Calculated properties

We ran r²SCAN+U on Li₅Fe₃O₈ [C2/m] (remark: the magnetic order is undecided) and found that its magnetic moment per atom is 0.19 μB/atom. We ran PBE on Sc₄Ni₃Al₅ [Pm] and found that its magnetic moment per atom is 0.00 μB/atom.